Calculated properties

Within LAK on r²SCAN geometries, an O atom (bonded to 1 Ga and 3 Zn; 3.67 Å from the defect) at interstitial H (charge -1; as a hydroxyl; nearest metals Ga at 2.5 Å, Zn at 2.5 Å, Ga at 2.5 Å, Ga at 2.7 Å and Ga at 2.8 Å) in a-Ga-Zn-O (cation ratio Ga:Zn = 2:1) (remark: such values missed their lab check; a learned potential made the glass; metals trap two of the electrons) is found to have a C_Q(¹⁷O) of 2.31 MHz. Within r²SCAN, an In atom (bonded to 5 O; 3.35 Å from the defect) at interstitial H (charge +1; as a hydroxyl; nearest metals Ga at 2.5 Å, In at 2.6 Å, In at 2.6 Å, In at 2.8 Å and Zn at 3.2 Å) in amorphous In-Ga-Zn oxide (In:Ga:Zn = 2:3:1) (remark: such values missed their lab check, which had only other elements; a learned potential made the glass; includes a lasting rearrangement of the glass) is found to have a ¹¹⁵In NQCC (C_Q) of 258 MHz and a quadrupole asymmetry parameter η of 0.65. Pt on free-standing pristine 1L 1H-WSe₂ under +2% biaxial strain (tensile) was studied in RPBE on r²SCAN+rVV10 geometries (remark: not checked against measurements; the top is a crossing of two electronic states), where its trans-sheet penetration energy barrier measured from the as-landed position equals 2.12 eV. Within HSE, F on O's site next to Ta on Hf's site in HfZrO4 (space group Pc) (polar orthorhombic phase, Hf and Zr in alternate (001) planes, charge -1, spin 1/2, on the O site with 2 Hf and 2 Zr at a mean 2.19 Å, about C1 symmetry, nucleus: F with 2 Zr at 2.16 to 2.33 Å, 1 Hf at 2.21 Å and 1 O at 2.47 Å, part of the defect, 3.08 Å from the atom with the most spin) (remark: this charge is never the stable one; in a test radical the isotropic part was over 25% off the all-electron value) is found to have an a_iso(¹⁹F) of 17.8 MHz and a ¹⁹F axial hyperfine parameter (A∥ − a_iso)/2 of 3.63 MHz. Within PBEsol ΔSCF on r²SCAN+rVV10 geometries, an N atom (bonded to 2 C and Si, and to Hf of the surface) of intact adsorbed SiH3(NiPr2) on pristine monoclinic HfO₂(1̄11) (coverage 0.76 per nm²) (remark: its lab check passed, but had no case like this; at best metastable, as a reacted form is lower) is found to have a N 1s binding energy (referenced to the vacuum level of the adsorbate-free surface, calibrated to one measured line) of 403.47 eV. Within HSE06 on r²SCAN geometries, an extra Ti atom in amorphous HfO2 (charge +2, Fermi level at mid-gap, mean over cells' lowest sites) (remark: not checked against measurements; a learned potential made the glass; an electronic state is unsure; the glass settled further in some cells) is found to have a solution energy relative to a free titanium atom of -6.48 eV. a free-standing (-111) film of 6 cation layers cut from monoclinic (P21/c) ZrO2 (bare, doped with 1 N for O and 1 F for O per 44 Å² cell, dopants in the outermost cation layer) was studied in r²SCAN on r²SCAN+rVV10 geometries (remark: the same calculation in r2SCAN+rVV10 missed its lab check), where its segregation energy relative to the middle of the film (negative if favorable) equals -0.684 eV per N. Within PBEsol on rescaled r²SCAN geometries, a freestanding 1.03-nm-thick (100)-oriented thin film of Ta₂Si (ditantalum silicide) (space group I4/mcm) (10 atomic layers, both faces Si-terminated, 300 K, current along [010]) (remark: not checked against measurements) is found to have a width-normalized ballistic conductance of 3.83 G₀/nm, a conductance per unit cross-section in the ballistic limit of 0.290 ×10¹⁵ S/m², a ballistic conductance per unit area relative to bulk of 0.733 and a conductivity ratio σ/σ_bulk assuming equal, constant relaxation times of 0.606. Within HSE06 on r²SCAN+rVV10 geometries, silicon-doped Hf₀.₇₅Zr₀.₂₅O₂, monoclinic P21/c polymorph, 3.12% cation-site doping (stress-free, one quasi-random Hf23Zr8SiO64 cell) (remark: not checked against measurements) is found to have a highest occupied state relative to that of the ferroelectric Pca2_1 phase (anion alignment) of 0.07 eV and a CBM relative to the polar Pca21 phase's CBM, anion-aligned of -0.20 eV. a near-interface Ga dangling bond backed by three As, Al₂O₃ on In₀.₅Ga₀.₅As(110) (1.2 Å into the In0.5Ga0.5As from interface 1, the upper (110) face of In0.5Ga0.5As against Al2O3, total charge 0, reaction: Ga• + NH3 → Ga-NH2 + H) was studied in HISS + transition-state theory with a kT/h prefactor (remark: one path at one site in one model; the dangling bond's spin starts on another atom; the released atom ends up bonded, not free; not checked against measurements), where its lg(kf/s⁻¹), ZPE-corrected, at 125 °C equals -0.7, its lg(kf/s⁻¹), ZPE-corrected, at 400 °C equals 5.1, its zero-point-corrected log10 of the reverse reaction rate in s⁻¹ at 125 °C equals -10.5 and its zero-point-corrected log10 of the reverse reaction rate in s⁻¹ at 400 °C equals -0.7. Within GGA-PBEsol, a P interstitial defect in α-aluminum oxide (space group R3̄c) (charge -1) is found to have an on-site IFC of P (softest axis) of 17.1 eV/Å², an on-site force constant of P along the intermediate principal axis of 34.0 eV/Å² and an on-site IFC of P (stiffest axis) of 39.9 eV/Å². Within HSE06 on r²SCAN geometries, an O atom (bonded to 3 Ga; 2.95 Å from the defect) at an O vacancy (charge +2; the missing O was bonded to 1 Ga and 2 Zn; nearest metals Zn at 2.5 Å, Zn at 2.5 Å, Ga at 2.8 Å, Ga at 3.1 Å and Ga at 3.4 Å) in amorphous Ga-Zn oxide (Ga:Zn = 1:1) (remark: such values missed their lab check; a learned potential made the glass; includes a lasting rearrangement of the glass) is found to have a C_Q(¹⁷O) of 6.19 MHz. C on N's site next to Y on Al's site in wurtzite AlN (space group P63mc) (charge 0, spin 1/2, about C3v symmetry, nucleus: Al with 4 N at 1.88 to 1.89 Å, 4.19 Å from the atom with the most spin, mean of 6 alike) was studied in HSE (remark: the isotropic part lacks core polarization), where its isotropic hyperfine parameter a for ²⁷Al equals 0.72 MHz and its ²⁷Al anisotropic hyperfine constant b (A∥ = a + 2b) equals 0.49 MHz. Within r²SCAN+rVV10, the band of the symmetric In-C stretch of CH3 bonded to In (one mode per cell) at the reacting site after the step InMe3 → InMe2* + Me* on clean (111) surface of rhodium (1.0 nm² cell) (remark: not checked against measurements; the product may have lower forms) is found to have an absolute IR intensity A per cell (E-field perpendicular to the surface) of 3.8 km/mol. Within r²SCAN, an extra F atom in amorphous Ta4N (in one cell, at the highest saddle of the easiest endless path, with nearby atoms Ta 2.11, Ta 2.15, Ta 2.25, Ta 2.34 Å away, without zero-point energy) (remark: not checked against measurements; for H in metallic glasses such barriers are mostly above the measured ones; a learned potential made the glass) is found to have a permeability activation energy EΦ per atom referenced to F₂(g) of -1.02 eV and an activation energy of the diffusion coefficient of 2.51 eV. Within TASK on r²SCAN geometries, wz-CdS (P6_3mc) with 1.39% In substitution on the Cd sublattice, 2.8×10²⁰ cm⁻³ (periodic array of neutral dopants, at the undoped r2SCAN+rVV10 lattice, no spin-orbit coupling) (remark: the same calculation in HSE06 missed its lab check) is found to have a calculated electron-induced band gap change in the pristine host (jellium model, equal carrier density) of -0.025 eV, a blue shift of the absorption edge of the undoped host at the same electron concentration in jellium of 0.642 eV, an optical effective mass of the undoped host with the same number of electrons added in a jellium background of 0.330 m_0 and an unscreened plasma frequency of the undoped host with the same number of electrons in a jellium background of 1.08 eV.